Crystal & Space group & Functional & Theoretical bandgap energy [eV] \\
\hline
Ru5V & Cmmm, orthorhombic & DFT (LDA) & 0.00 \\